Q: What does r2SCAN+rVV10 give for the strontium zinc chloride SrZnCl4 [I41/a]?
A: The average on-site harmonic force constant for strontium is 74 N/m, the average on-site harmonic force constant for zinc is 118 N/m and the average on-site harmonic force constant for chlorine is 72 N/m.

Task: estimate the r2SCAN+rVV10 result for the potassium indium bromide KInBr4 [Pnna].
Answer: average on-site harmonic force constant for potassium 25 N/m, average on-site harmonic force constant for indium 178 N/m and average on-site harmonic force constant for bromine 64 N/m

Q: What does r²SCAN give for LiSiB6 [Cmce]?
A: The average on-site harmonic force constant for lithium is 53 N/m, the average on-site harmonic force constant for silicon is 330 N/m and the average on-site harmonic force constant for boron is 328 N/m.

Q: What does r²SCAN give for Ti6CN2 [P42/mnm]?
A: The average on-site harmonic force constant for titanium is 230 N/m, the average on-site harmonic force constant for carbon is 252 N/m and the average on-site harmonic force constant for nitrogen is 249 N/m.

Task: estimate the r2SCAN+U result for Mg3Cr2Si3O12 [Ia-3d].
Answer: average on-site harmonic force constant for magnesium 86 N/m, average on-site harmonic force constant for chromium 439 N/m, average on-site harmonic force constant for silicon 713 N/m and average on-site harmonic force constant for oxygen 304 N/m

Task: estimate the r²SCAN result for LaSiO3F [P-62c].
Answer: average on-site harmonic force constant for lanthanum 200 N/m, average on-site harmonic force constant for silicon 741 N/m, average on-site harmonic force constant for oxygen 308 N/m and average on-site harmonic force constant for fluorine 90 N/m

Q: What does r²SCAN give for the barium zinc niobium oxide Ba3ZnNb2O9 [P-3m1]?
A: The average on-site harmonic force constant for barium is 110 N/m, the average on-site harmonic force constant for zinc is 106 N/m, the average on-site harmonic force constant for niobium is 464 N/m and the average on-site harmonic force constant for oxygen is 170 N/m.

Q: What does r²SCAN give for the hafnium palladium silicide HfPd5Si [P4/mmm]?
A: The average on-site harmonic force constant for hafnium is 148 N/m, the average on-site harmonic force constant for palladium is 161 N/m and the average on-site harmonic force constant for silicon is 163 N/m.

Q: What does r2SCAN+U give for Mn3(BO3)2 [Pnnm]?
A: The average on-site harmonic force constant for manganese is 136 N/m, the average on-site harmonic force constant for boron is 590 N/m and the average on-site harmonic force constant for oxygen is 298 N/m.

Task: estimate the r2SCAN+rVV10 result for MoO2Cl2·H2O [Pmn21].
Answer: average on-site harmonic force constant for molybdenum 704 N/m, average on-site harmonic force constant for oxygen 404 N/m, average on-site harmonic force constant for hydrogen 282 N/m and average on-site harmonic force constant for chlorine 94 N/m

Q: What does r²SCAN give for MgGaAlO4 [P4122]?
A: The average on-site harmonic force constant for magnesium is 228 N/m, the average on-site harmonic force constant for gallium is 341 N/m, the average on-site harmonic force constant for aluminum is 328 N/m and the average on-site harmonic force constant for oxygen is 267 N/m.

Task: estimate the r²SCAN result for CuAl2AsSe2 [I-4m2].
Answer: average on-site harmonic force constant for copper 62 N/m, average on-site harmonic force constant for aluminum 162 N/m, average on-site harmonic force constant for arsenic 188 N/m and average on-site harmonic force constant for selenium 144 N/m

Task: estimate the r2SCAN+rVV10 result for the Na-Au-Bi compound Na2AuBi [Cmcm].
Answer: average on-site harmonic force constant for sodium 26 N/m, average on-site harmonic force constant for gold 71 N/m and average on-site harmonic force constant for bismuth 92 N/m

Task: estimate the r2SCAN+rVV10 result for the rubidium cerium sulfide RbCeS2 [R-3m].
Answer: average on-site harmonic force constant for rubidium 36 N/m, average on-site harmonic force constant for cerium 129 N/m and average on-site harmonic force constant for sulfur 78 N/m

Q: What does r2SCAN+rVV10 give for Cs2Sr2BiSb [P4mm]?
A: The average on-site harmonic force constant for cesium is 16 N/m, the average on-site harmonic force constant for strontium is 63 N/m, the average on-site harmonic force constant for bismuth is 54 N/m and the average on-site harmonic force constant for antimony is 57 N/m.

Q: What does r²SCAN give for LaSc3S6 [P21/m]?
A: The average on-site harmonic force constant for lanthanum is 134 N/m, the average on-site harmonic force constant for scandium is 121 N/m and the average on-site harmonic force constant for sulfur is 112 N/m.